compound; space group; case; functional; result
orthorhombic Sr2Au2Sb; Immm, orthorhombic; (100) slab, d_slab = 11.4 Å; PBEsol; calculated E_gap 0.00 eV
cubic TiCu2Al; Fm-3m, cubic; Hf-on-Cu substitution (Hf(Cu)), on 1 of 16 sublattice sites; TM; average DOS within approximately ±0.4 eV of the Fermi level 0.546 states/eV per atom